{"formula": "non-crystalline InGaZnO4 formed by cooling at 270 kelvin per picosecond", "case": "In atom (with a share of the trapped electrons; neighbours O at 2.06, 2.15 and 2.63 Å; nearest metal In at 2.83 Å; 3.51 Å from the defect) at an O vacancy holding one H (charge -1; as H on metal; the missing O was bonded to 2 In, 1 Ga and 1 Zn; nearest metals Ga at 1.8 Å, Zn at 1.9 Å, In at 2.3 Å, In at 3.5 Å and In at 3.6 Å)", "xc": "LAK on r²SCAN geometries", "remark": "such values missed their lab check, which had only other elements; a learned potential made the glass; metals trap two of the electrons, and in HSE06 such forms are almost never as stable as charge +1; includes a lasting rearrangement of the glass", "¹¹⁵In C_Q [MHz]": 429, "asymmetry parameter η of the electric field gradient tensor": 0.76}
{"formula": "amorphous In-Ga-Zn oxide (In:Ga:Zn = 3:1:1)", "case": "In atom (bonded to 6 O; 3.51 Å from the defect) at an O vacancy (charge 0; the missing O was bonded to 2 In and 1 Ga; nearest metals Ga at 1.6 Å, In at 1.9 Å, In at 2.6 Å, In at 3.5 Å and In at 3.7 Å)", "xc": "HSE06 on r²SCAN geometries", "remark": "such values missed their lab check, which had only other elements; a learned potential made the glass; it may ionize in a larger cell", "¹¹⁵In C_Q [MHz]": 179}
{"formula": "amorphous In-Ga-Zn oxide (In:Ga:Zn = 2:1:1)", "case": "In atom (bonded to 5 O at 2.04 to 2.23 Å), defect-free, quenched sample 1", "xc": "r²SCAN with semicore states", "remark": "such values missed their lab check, which had only other elements; a learned potential made the glass", "¹¹⁵In C_Q [MHz]": 206}
{"formula": "amorphous In2O3", "case": "In atom (bonded to 5 O; 3.03 Å from the defect) at an O vacancy (charge 0; the missing O was bonded to 4 In; nearest metals In at 1.8 Å, In at 2.2 Å, In at 2.9 Å, In at 3.0 Å and In at 3.1 Å)", "xc": "r2SCAN meta-GGA", "remark": "such values missed their lab check, which had only other elements; a learned potential made the glass; it may ionize in a larger cell; includes a lasting rearrangement of the glass; the sign means little, as η is near 1", "¹¹⁵In C_Q [MHz]": -339, "asymmetry parameter η of the electric field gradient tensor": 0.91}
{"formula": "amorphous phase of In-Ga-Zn-O with 3:1:2 cation stoichiometry", "case": "In atom (bonded to 5 O; 2.87 Å from the defect) at an O vacancy holding two H (charge +2; as one H on metal and a hydroxyl; the missing O was bonded to 1 In, 1 Ga and 2 Zn; nearest metals Zn at 1.7 Å, Ga at 2.0 Å, Zn at 2.1 Å, In at 3.0 Å and Ga at 3.4 Å)", "xc": "r2SCAN meta-GGA", "remark": "such values missed their lab check, which had only other elements; a learned potential made the glass; includes a lasting rearrangement of the glass", "¹¹⁵In C_Q [MHz]": 176, "asymmetry parameter η of the electric field gradient tensor": 0.75}
{"formula": "amorphous phase of In-Ga-Zn-O with 5:1:3 cation stoichiometry", "case": "In atom (bonded to 5 O; 3.90 Å from the defect) at interstitial H (charge -1; as a hydroxyl; nearest metals Zn at 2.6 Å, In at 2.6 Å, Zn at 3.0 Å, In at 3.0 Å and In at 3.2 Å)", "xc": "r2SCAN meta-GGA", "remark": "such values missed their lab check, which had only other elements; a learned potential made the glass; it may ionize in a larger cell; metals trap two of the electrons, and in HSE06 such forms are almost never as stable as charge +1; includes a lasting rearrangement of the glass", "¹¹⁵In C_Q [MHz]": 250, "asymmetry parameter η of the electric field gradient tensor": 0.28}
{"formula": "amorphous phase of In-Ga-Zn-O with 4:1:1 cation stoichiometry", "case": "In atom (bonded to 5 O; 3.79 Å from the defect) at interstitial H (charge +1; as a hydroxyl; nearest metals In at 2.6 Å, In at 2.6 Å, In at 2.7 Å, In at 3.2 Å and In at 3.5 Å)", "xc": "HSE06 on r²SCAN geometries", "remark": "such values missed their lab check, which had only other elements; a learned potential made the glass; the structure isn't a minimum in HSE06", "¹¹⁵In C_Q [MHz]": -366}
{"formula": "amorphous In-Zn-O with In:Zn = 2:1", "case": "In atom (bonded to 4 O and 1 H; to 6 O without the defect; 2.12 Å from the defect) at an O vacancy holding one H (charge +1; as H on metal; the missing O was bonded to 3 In; nearest metals In at 1.8 Å, In at 2.1 Å, In at 3.5 Å, In at 3.6 Å and In at 3.6 Å)", "xc": "r2SCAN meta-GGA", "remark": "such values missed their lab check, which had only other elements; a learned potential made the glass; includes a lasting rearrangement of the glass", "¹¹⁵In C_Q [MHz]": -213, "asymmetry parameter η of the electric field gradient tensor": 0.82}